Simulation summary

| crystal | symmetry | system | method | remark | result |
|---|---|---|---|---|---|
| LuGaC | P21/m | - | r2SCAN | doubtful: two programs disagree under PBEsol | lattice parameter a 3.367 Å; lattice parameter c 5.726 Å; avg. NN distance r_NN 2.175 Å; average bond length from Ga to its 2 closest atoms 2.087 Å |
| CsI2Br | Pnma | neutral Br vacancy, 32-atom cell, μ_i = μ_i(pure element) | HSE06 | doubtful: it includes the strain energy of another functional's geometry | energy of formation 1.32 eV |
| Tl3FrI4 | Cmmm | - | vdW-DF2 | - | computed width of the largest electronic gap close to E_F 2.331 eV; computed highest occupied to lowest unoccupied eigenvalue gap 2.331 eV |
| Au3PtZr2Hf2 | I4mm | - | r2SCAN | - | electronic density of states near the Fermi level (within about 0.4 eV) 0.535 states/eV per atom; isotropic shear modulus μ (Hill approximation) 64.46 GPa; Young's modulus (Voigt–Reuss–Hill average) 168.9 GPa; mixing enthalpy with respect to P4mm HfZrAu2 and P4mm HfZrPt2 -1.377 meV/atom; Voigt-Reuss-Hill Poisson ratio ν_VRH 0.310; polycrystalline longitudinal elastic wave velocity v_l 4.057 km/s |
| SrLaPd2As2 | P-3m1 | Ba substituting for Sr, 1 in 4 | PBEsol | - | electronic density of states near the Fermi level (within about 0.4 eV) 0.358 states/eV per atom |
| (1 1 1)-oriented Ti6CSb2 surface | Fm-3m | 19.1 Å thick film | r2SCAN | - | electronic density of states near the Fermi level (within about 0.2 eV) 0.957 states/eV per atom |
| ordered Cd0.1Hg0.1Zn0.8Se0.6Te0.4 | C2 | - | PBEsol | - | conduction-band effective mass 0.06 m_e |
| NiPdF6 | R-3 | Co atom occupying a Ni lattice site, on 1 of 4 sublattice sites | r2SCAN+rVV10 | - | total spin moment m_s of the cell 9 μ_B; highest spin magnetic moment among all atomic sites 2.750 μ_B |